PBEsol with ACBN0's U's run on Li₂CuI₃ (Cmc2₁) finished: theoretical band gap by ACBN0 = 3.99 eV
PBEsol with ACBN0's U's run on K2BiNbO6 (Pmc21) finished: theoretical band gap by ACBN0 = 0.96 eV